Computed values

LAK on r²SCAN geometries predicts that a Ga atom (bonded to 4 O at 1.84 to 1.89 Å) in amorphous gallium zinc oxide with an atomic Ga:Zn ratio of 1:1 (pristine, quenched model 3) (remark: such values missed their lab check; a learned potential made the glass) has a nuclear quadrupole coupling constant C_Q of ⁷¹Ga of 10.8 MHz.

dielectric-dependent range-separated hybrid r²SCAN gives K_ad on free-standing ML GaSe a stable charge state at midgap Fermi level of 1 e, a q_max (stable charge states) of 1 e and a minimum stable charge state of -1 e.

DFT (r2SCAN) gives Sb at the Σ5 (001) twist grain boundary in bcc Mo (energetically preferred site, 0.99 nm² of boundary area per solute atom) a shortest Sb–Mo interatomic distance involving the solute of 2.61 Å, a Bader charge of solute Sb of -0.56 e and a V_Voronoi of the Sb solute of 17.1 Å³.

LAK on r²SCAN geometries gives an O atom (bonded to 1 In, 1 Ga and 1 Zn; to 1 In, 1 Ga and 2 Zn without the defect; 3.43 Å from the defect) at interstitial H (charge +1; as a hydroxyl; nearest metals Zn at 2.4 Å, Zn at 2.5 Å, Zn at 2.6 Å, Ga at 2.9 Å and Zn at 3.2 Å) in amorphous multicomponent oxide with In, Ga and Zn cations in a mole ratio of 2:1:3 (remark: such values missed their lab check; a learned potential made the glass; includes a lasting rearrangement of the glass) a ¹⁷O QCC (C_Q) of 4.14 MHz.

DFT (r2SCAN) gives H_i near the Al2O3/4H-SiC(0001) interface (4.6 Å into the amorphous Al2O3 from interface 2, the C face, (000-1), of 4H-SiC against Al2O3, bonded to 1 O at charge +1, bonded to 1 O at charge -1, Fermi level at the VBM of 4H-SiC, against H2 molecules) (remark: one site in one model; not converged with the cell's size; not checked against measurements) an E_f (q = +1) of 0.01 eV.

PBE0-D3(BJ)/SMD//B3LYP-D4 predicts that the aqueous oxidation of the Ge-Ge bond of Ge(GeH3)3-GeH3 (a cluster model of germanium) by ClO⁻ (3 further explicit waters, etchant at 1 mol/L, one-step oxidation) (remark: this method missed its lab check) has a ΔG of the reactant complex vs. separated reactants (25 °C) of 27.2 kJ mol⁻¹, a Gibbs energy of the transition state relative to the separated reactants (2 Ge-O bonds form, Ge-Ge breaks and O-Cl breaks, 25 °C) of 101.5 kJ/mol and a Gibbs free energy of the product complex relative to the separated reactants at 25 °C of -270.7 kJ mol⁻¹.

DFT (r2SCAN) predicts that V_Ga near the HfO2/GaN(0001) interface (4.2 Å into the GaN from interface 2 (N-face (000-1) GaN against HfO2), site bonded to 4 N) (remark: one site in one model; a metastable level in HSE06; the defect moves or rebonds away from this site; the same calculation in HSE06 missed its lab check) has a thermodynamic charge-state transition energy (+2/+1) from the valence band top of GaN of 0.67 eV and a thermodynamic charge-state transition energy (+1/0) from the valence band top of GaN of 0.12 eV.

rev-vdW-DF2 gives the band of the antisymmetric Hf-O stretch of O bonded to two Hf (mixed with the antisymmetric Hf-O stretch of O bonded to three Hf; one mode per cell) at the reacting site after the step O-H* + O-Hf(OH)3* → (O)2Hf(OH)2* + H2O (earlier: HfCl4 binds at O-H and loses Cl as HCl, then H2O replaces the grafted group's Cl with OH, releasing HCl (three times)) on hydroxylated monoclinic HfO2(-111) slab carrying 2.3 bridging and 2.3 terminal OH groups per square nanometer (1.3 nm² per periodic cell) (remark: the product may have lower forms) an average bond length for the stretching mode of 1.923 Å.

RPBE//r²SCAN+rVV10 predicts that the etch step (*Si)SiF3 + HCl(g) → *SiH + SiClF3(g) (HCl breaking the last Si-Si back bond; once the site has reacted with 2 HF) on Si(110), with one H on each top Si atom (1.25 nm² cell) (remark: not checked against measurements) has a reactant adsorption energy (negative if bound) of 0.02 eV.

DD-PBE0 + transition-state theory with r²SCAN prefactors predicts that H_i defect in amorphous In-Zn oxide, cation ratio In:Zn = 1:3 (S4 (153-atom structural model)) (remark: a learned potential made the glass; the activation energy is too high, to judge by measurements) has a base-10 logarithm of the diffusivity prefactor D_0 in cm²/s in the +1 charge state, 100–400 °C of -1.4.

r²SCAN+rVV10 predicts that one N2 molecule in amorphous-phase Na2Si2O5 (energetically preferred site in one glass model, centered 1.07 Å from the nearest atom of the unperturbed network, closest approach N–Na at 2.51 Å, guest at rest) (remark: a learned potential made the glass; bonds of the glass change) has a highest harmonic frequency of the guest (host atoms fixed) of 2470 1/cm, a 2nd largest harmonic wavenumber of the guest species with the host immobilized of 240 1/cm, a 3rd highest harmonic normal-mode frequency of the gas species with the glass network fixed of 190 1/cm, a 4th highest harmonic normal-mode frequency of the gas species with the glass network fixed of 170 1/cm, a 5th highest harmonic normal-mode frequency of the gas species with the glass network fixed of 140 1/cm and a 6th highest harmonic normal-mode frequency of the gas species with the glass network fixed of 110 1/cm.

r²SCAN+rVV10 on rev-vdW-DF2 geometries gives an ordered monolayer of the carboxylic acid C13H26O2 (R-COOH → RCOO* + ½ H2, R = dodecyl) on bare Ru(10-10) surface (remark: this kind of calculation missed its lab check) a grafting density that minimizes the energy per molecule (candidates 3.49 and 4.36) of 4.36 molecules/nm².

RPBE//rev-vdW-DF2 predicts that the reaction Mo(N(CH3)2)4* + H* → Mo(N(CH3)2)3* + HN(CH3)2* on Mo/Si-terminated tetragonal MoSi2(110) (remark: this method puts whole depositions too far uphill) has a Δ_rE for separately adsorbed species of -1.60 eV.

DFT (r2SCAN) predicts that an O atom (bonded to 4 Zn; 3.36 Å from the defect) at an O vacancy holding one H (charge +1; as H on metal; the missing O was bonded to 1 Ga and 3 Zn; nearest metals Zn at 1.9 Å, Ga at 2.0 Å, Zn at 2.0 Å, Zn at 2.4 Å and Zn at 3.1 Å) in amorphous gallium zinc oxide with an atomic Ga:Zn ratio of 1:5 (remark: not checked against measurements; a learned potential made the glass; without the cell's charged background, about 0.2 eV higher per unit of positive charge; with the core hole its sign may differ) has an initial-state oxygen 1s core-electron binding energy minus its mean value in the film without defects of -0.48 eV and an initial-state O 1s core-level binding energy shift relative to the same atom in the defect-free structure of -0.85 eV.

DD-PBE0 + transition-state theory with r²SCAN prefactors predicts that H interstitial in 3:1:2 (In:Ga:Zn) amorphous In-Ga-Zn oxide (S7 (168-atom structural model)) (remark: a learned potential made the glass; the activation energy is too high, to judge by measurements) has a base-10 logarithm of the diffusivity prefactor D_0 in cm²/s in the +1 charge state, 100–400 °C of -0.6.

HSE06 on r²SCAN geometries gives an O atom (neighbours Ga at 1.80 Å (which has 4 O), Ga at 1.95 Å (5 O), In at 2.14 Å (5 O); 2.65 Å from the defect) at interstitial H (charge -1; as H on metal; nearest metals In at 1.9 Å, In at 1.9 Å, In at 2.8 Å, Ga at 3.0 Å and Ga at 3.1 Å) in amorphous In-Ga-Zn oxide (In:Ga:Zn = 2:3:1) (remark: such values missed their lab check; a learned potential made the glass; usually not the lowest form at this charge; includes a lasting rearrangement of the glass) a ¹⁷O QCC (C_Q) of 4.24 MHz and an EFG tensor asymmetry of 0.67.